DFT results

* Mg₄PdAg₂ (space group R-3m): AM05 electronic density of states near the Fermi level (within about 0.4 eV) 0.331 states/eV per atom
* Sc₆RuBi₂ (space group P-62m), neutral Sc-site vacancy (12-fold site), 27-atom cell: optB88-vdW electronic density of states near the Fermi level (within about 0.4 eV) 1.010 states/eV per atom
* Co₃NiSi₄ (space group P4/mmm): PBEsol electronic density of states near the Fermi level (within about 0.4 eV) 0.661 states/eV per atom, spin polarization ratio near the Fermi energy -17.57 %, largest atomic spin magnetic moment 0.393 Bohr magnetons
* SrPd₁₂ (space group Immm), neutral N interstitial, 26-atom cell: PBEsol electronic density of states near the Fermi level (within about 0.4 eV) 1.248 states/eV per atom
* Mg3La4Zn (space group P4/mmm), neutral Mg vacancy (8-fold site), 32-atom cell: PBEsol electronic density of states near the Fermi level (within about 0.4 eV) 1.072 states/eV per atom
* ZrIr₂Cu (space group P4/mmm): vdW-DF-cx electronic density of states near the Fermi level (within about 0.4 eV) 0.721 states/eV per atom
* TiTaCu₂Ge₄ (space group P4mm), neutral Ge-site vacancy (next to 4 Ge, 2 Ta and 2 Ti), 32-atom cell: mBEEF electronic density of states near the Fermi level (within about 0.4 eV) 0.344 states/eV per atom
* Pt5SnP (space group P4/mmm): r2SCAN+rVV10 electronic density of states near the Fermi level (within about 0.4 eV) 0.346 states/eV per atom
* Ba₂Zr₆O₁₃ (space group C2/m), neutral Li interstitial, 42-atom cell: HISS electronic density of states near the Fermi level (within about 0.4 eV) 0.095 states/eV per atom
* Cu₃Ni₃Sb₂ (space group Fmmm): PBEsol electronic density of states near the Fermi level (within about 0.4 eV) 0.606 states/eV per atom
* SrHfIr2Al (space group I-4m2), Zr substituting for Hf, 1 in 5: HISS electronic density of states near the Fermi level (within about 0.4 eV) 0.408 states/eV per atom
* HfNb7Al2C6 (space group P3m1): HSE06 electronic density of states near the Fermi level (within about 0.4 eV) 0.191 states/eV per atom
* Mn₃FeIr₁₂ (space group Im-3m): PBEsol electronic density of states near the Fermi level (within about 0.4 eV) 1.078 states/eV per atom, spin polarization ratio near the Fermi energy 23.94 %, largest atomic spin magnetic moment 2.475 Bohr magnetons, E_MAE (easy axis > 0) 0.000 meV/atom, E_MCA/V (easy axis positive) 0.000 MJ/m³, orbital contribution to the magnetic moment of the most magnetic element 0.128 Bohr magnetons
* YSc3Zn8 (space group P3m1): LDA electronic density of states near the Fermi level (within about 0.4 eV) 0.852 states/eV per atom
* Y4AlCl5 (space group P-1), neutral Al interstitial, 30-atom cell: HISS electronic density of states near the Fermi level (within about 0.4 eV) 0.294 states/eV per atom
* Hf2Te3Se (space group Pm): GAM electronic density of states near the Fermi level (within about 0.4 eV) 0.224 states/eV per atom
* YFeB (space group P4/nmm), neutral Y-site vacancy, 24-atom cell: HISS electronic density of states near the Fermi level (within about 0.4 eV) 0.388 states/eV per atom, spin polarization ratio near the Fermi energy -0.60 %, total spin magnetic moment of the cell 13.46 Bohr magnetons, largest atomic spin magnetic moment 2.160 Bohr magnetons
* ZrZnGa₂ (space group P4/mmm), neutral Zr-site vacancy, 32-atom cell: vdW-DF2 electronic density of states near the Fermi level (within about 0.4 eV) 0.327 states/eV per atom
* Y3TaPd12 (space group P4/mmm), neutral Y-on-Pd antisite (site 4 of 5), 32-atom cell: r2SCAN+SOC electronic density of states near the Fermi level (within about 0.4 eV) 0.277 states/eV per atom
* TiCu6Al6 (space group C2/m): PBEsol electronic density of states near the Fermi level (within about 0.4 eV) 0.326 states/eV per atom
* MgZrPdAg (space group F-43m), neutral Mg vacancy, 32-atom cell: MS-PBEl electronic density of states near the Fermi level (within about 0.4 eV) 0.664 states/eV per atom
* PtMn (space group P4/mmm), Ag incorporated on the Mn sublattice, 1 in 16: OFR2 electronic density of states near the Fermi level (within about 0.4 eV) 0.441 states/eV per atom, spin polarization ratio near the Fermi energy 2.49 %, total spin magnetic moment of the cell 4.195 Bohr magnetons, largest atomic spin magnetic moment 3.892 Bohr magnetons
* Mo2GaC MAX phase (space group P63/mmc), Ag substituting for Mo, 25% Ag: HISS electronic density of states near the Fermi level (within about 0.4 eV) 0.417 states/eV per atom
* FeRh₂Co (space group I-4m2), neutral Rh-site vacancy (site 2 of 2), 32-atom cell: HSE06 electronic density of states near the Fermi level (within about 0.4 eV) 0.501 states/eV per atom, spin polarization ratio near the Fermi energy -51.40 %, total spin magnetic moment of the cell 54.25 Bohr magnetons, largest atomic spin magnetic moment 3.470 Bohr magnetons
* TaNbCN (space group P3m1): WC electronic density of states near the Fermi level (within about 0.4 eV) 0.508 states/eV per atom
* NaCl-type scandium monosulfide, Pd incorporated on the Sc sublattice, 1 in 16: r2SCAN electronic density of states near the Fermi level (within about 0.4 eV) 0.502 states/eV per atom
* A-site-ordered perovskite CaMn₃V₄O₁₂, Cr incorporated on the vanadium sublattice, 1 in 8: PBEsol electronic density of states near the Fermi level (within about 0.4 eV) 0.476 states/eV per atom, spin polarization ratio near the Fermi energy 47.13 %, total spin magnetic moment of the cell 38.71 Bohr magnetons, largest atomic spin magnetic moment 3.576 Bohr magnetons
* Ti₄AgC₃ (space group P6₃/mmc), B incorporated on the C sublattice (site 2 of 2), 5.56% B: HSEsol electronic density of states near the Fermi level (within about 0.4 eV) 0.329 states/eV per atom
* Heusler Co2MnGa (space group Fm-3m), Pd substituting for Co, 1 in 16: r2SCAN electronic density of states near the Fermi level (within about 0.4 eV) 0.735 states/eV per atom, spin polarization ratio near the Fermi energy 3.87 %, total spin magnetic moment of the cell 36.35 Bohr magnetons, largest atomic spin magnetic moment 3.155 Bohr magnetons
* Cr₆AlP (space group Pm-3): LAK electronic density of states near the Fermi level (within about 0.4 eV) 0.644 states/eV per atom
* WReS3Se, sheet: PBEsol electronic density of states near the Fermi level (within about 0.4 eV) 0.380 states/eV per atom
* TaW₄Mo₃ (space group Pmmm), neutral Mo antisite on the Ta site, 32-atom cell: HSE06 electronic density of states near the Fermi level (within about 0.4 eV) 0.341 states/eV per atom